According to rev-vdW-DF2, (CH3)3CNH on Mo(321) has a sum of net atomic Bader charges over the adsorbate of -0.52 e, a ΔΦ_ads at an area of 1.11 nm² per adsorbate of -0.54 eV and a highest-frequency harmonic mode of the adsorbate of 3269 cm^-1.
At the HSE06 (relaxed in HSE06) level, F occupying the oxygen site in a-In2O3 (former O site (4 × In, originally 2.09, 2.14, 2.21, 2.27 Å), E_F at CB edge, vs. 1/2 F2 and 1/2 O2) (remark: a learned potential made the glass; not checked against measurements; one site in one model) shows an energy required to form the defect in charge state +1 of -1.51 eV.
At the r²SCAN with half a core hole level, an O atom (neighbours Ga at 1.90 Å (which has 4 O), In at 2.24 Å (5 O), In at 2.25 Å (6 O), In at 2.37 Å (5 O)) in amorphous form of InGaZnO4 (quenched structure 3, no defects, broadening of 1 eV, energy axis shifted so the ZnO peak matches experiment) (remark: not checked against measurements; a learned potential made the glass) shows an oxygen K-edge photoabsorption cross section at peak 1 of 3 of 1.13 Mb, an O K-edge absorption cross section at the 2nd of 3 peaks of 1.01 Mb and a maximum cross-section of the 3rd of 3 peaks in the O K-edge absorption spectrum of 0.37 Mb.
At the BEEF-vdW on rev-vdW-DF2 geometries level, an ordered monolayer of the phosphonic acid C12H27O3P (R-PO(OH)2 → RPO3* + H2, R = dodecyl) on bare (100)-oriented TiN surface (coverage 3.74 molecules nm⁻², 1 per surface cell) (remark: this kind of calculation missed its lab check; such changes were mostly too negative) shows a ΔΦ of 0.80 eV.
At the r²SCAN ΔSCF on r²SCAN+rVV10 geometries level, a C atom (bonded to 3 H and In; one of 2 alike) of intact adsorbed InMe3 on clean β-Si3N4(0001) surface (adsorbate coverage of 0.67 per nm²) (remark: not checked against measurements; the surface is metastable, as it has a lower form; partly dissociated, with a bond stretched by over 18%; at best metastable, as a reacted form is lower) shows a C 1s core-electron binding energy shift (ΔCEBE) from C attached to 3 H and one In in gaseous Me3In of 0.07 eV, an initial-state part of the C 1s shift (relative to C bonded to 3 H and In in gaseous InMe3) of 1.28 eV and a final-state (screening) part of the C 1s shift (relative to C bonded to 3 H and In in gaseous InMe3) of -1.21 eV.
According to ωB97X-D3(BJ), gaseous BBrI⁺ (singlet, cation of: bromoiodoboron) has a R_B–Br of 1.764 Å, a R_B–I of 1.959 Å and a Br–B–I angle of 180 deg.
At the r²SCAN+rVV10 level, an isolated slab with 8 metal-atom layers built from bulk P21/c ZrO2 in the (110) orientation (biaxial strain ε = -3%, bare surfaces) (remark: not checked against measurements) shows an in-plane stress along the 5.13 Å cell edge in the bulk crystal at the same strain (tensile positive) of -7.01 GPa, a σ_yy of the identically strained bulk (in-plane y ⊥ 5.13 Å lattice vector, tensile > 0) of -13.47 GPa, a σ_12 magnitude for bulk material strained to match the film (axis 1 along the 5.13 Å cell edge, axis 2 in-plane) of 0.85 GPa, a surface stress component parallel to the 5.13 Å lattice vector (positive = tensile) of -4.12 N/m, a diagonal component of the surface stress tensor perpendicular to the 5.13 Å lattice vector (tension taken as positive) of 0.49 N/m and a surface shear stress magnitude along the 5.13 Å cell vector of 0.71 N/m.
At the B3LYP-D4/C-PCM level, the eighth transition state in the aqueous cleavage of the Si-N bond of Si(NH2)2F-NHSiH3 (a cluster model of silicon nitride) by water (helped by H2PO4⁻) (3 further explicit waters, etchant at 1 mol/L, associative path; at this point: Si-N breaks) shows a Si–N distance to the leaving group of 2.756 Å and an unsigned wavenumber of the imaginary mode of 91 cm^-1.
At the ωB97M-V/SMD//B3LYP-D4 level, the aqueous oxidation of the Si-Si bond of SiH2(OH)-SiH3 (a cluster model of silicon) by H2O2 (3 further explicit waters, etchant at 1 mol/L, multistep oxidation) (remark: this method missed its lab check) shows a Gibbs energy ΔG of the post-reactive complex relative to the reactants at infinite separation (25 °C) of -519.7 kJ mol⁻¹.
According to r²SCAN-D4//ωB97X-D3(BJ), Pb⁺ production in the gas phase through e⁻ + PbO → Pb⁺ + O + 2e⁻ (remark: not checked against measurements) has a thermochemical onset at 0 K of 11.21 eV.
At the RPBE//r²SCAN+rVV10 level, the reaction ZrCl* + 3 F* → Zr vacancy + ZrF3Cl(g) at a top Zr atom (originally bonded to 6 F) on ZrF4 (β polymorph), (100) surface (lateral cell area of 1.54 nm²) (remark: not checked against measurements) shows an energy change on desorption of the etch product of 0.50 eV.
According to r²SCAN with HSE06 band edges, Si-site In in orthorhombic Si2ON2 (disilicon dinitride oxide) (Cmc2_1) (atoms exchanged with reservoirs of the pure elements) (remark: not converged with the cell's size; not checked against measurements) has an E_form (E_F at midgap) of 4.38 eV and a q minimizing the formation energy E_f(q) at E_F = E_g/2 above the VBM of -1 e.